{"compound": "monazite-type ThSiO4", "method": "r²SCAN", "nearest neighbours (Si–O) [Å]": 1.62, "nearest neighbours (Th–O) [Å]": 2.39}
{"compound": "tetragonal Ti2Ni2Ga", "space_group": "P4/mbm, #127", "method": "r²SCAN", "nearest neighbours (Ni–Ni) [Å]": 2.43, "nearest neighbours (Ti–Ni) [Å]": 2.44, "nearest neighbours (Ni–Ga) [Å]": 2.64}
{"compound": "tetragonal CoPt4Zn", "space_group": "P4/mmm, #123", "method": "r²SCAN", "nearest neighbours (Co–Pt) [Å]": 2.62, "nearest neighbours (Pt–Zn) [Å]": 2.65}
{"compound": "tetragonal K2MgGeSe4", "space_group": "I-42m, #121", "method": "r2SCAN+rVV10", "nearest neighbours (Ge–Se) [Å]": 2.38, "nearest neighbours (Mg–Se) [Å]": 2.60, "nearest neighbours (K–K) [Å]": 3.32}
{"compound": "CuAgAu6", "space_group": "P4/mmm", "method": "r²SCAN", "nearest neighbours (Au–Au) [Å]": 2.81, "nearest neighbours (Cu–Au) [Å]": 2.81, "nearest neighbours (Ag–Au) [Å]": 2.90}
{"compound": "monoclinic Cu3F8", "space_group": "P21/c, #14", "method": "r²SCAN", "nearest neighbours (Cu–F) [Å]": 1.85}
{"compound": "Ca9Fe2N8", "space_group": "C2/m", "method": "r²SCAN", "nearest neighbours (Fe–N) [Å]": 1.71, "nearest neighbours (Ca–N) [Å]": 2.30}
{"compound": "Hf2VAuN", "space_group": "P4/mmm", "method": "r²SCAN", "nearest neighbours (V–N) [Å]": 2.02, "nearest neighbours (Hf–N) [Å]": 2.19, "nearest neighbours (Hf–Au) [Å]": 2.98}
{"compound": "orthorhombic RbSb2(C2O4)F5", "space_group": "P212121, #19", "method": "r²SCAN", "nearest neighbours (C–O) [Å]": 1.22, "nearest neighbours (Sb–F) [Å]": 1.96, "nearest neighbours (Rb–F) [Å]": 2.82}
{"compound": "AgRhIrO6", "space_group": "P-31c", "method": "r²SCAN", "nearest neighbours (Ir–O) [Å]": 1.93, "nearest neighbours (Rh–O) [Å]": 1.96, "nearest neighbours (Ag–O) [Å]": 2.29}
{"compound": "Tl2ZnSnBr6", "space_group": "R-3", "method": "r2SCAN+rVV10", "nearest neighbours (Zn–Br) [Å]": 2.60, "nearest neighbours (Sn–Br) [Å]": 2.92, "nearest neighbours (Tl–Br) [Å]": 3.31}
{"compound": "tetragonal La2MgFeC", "space_group": "P4/mmm, #123", "method": "r²SCAN", "nearest neighbours (Fe–C) [Å]": 1.90, "nearest neighbours (La–C) [Å]": 2.73, "nearest neighbours (La–Mg) [Å]": 3.33}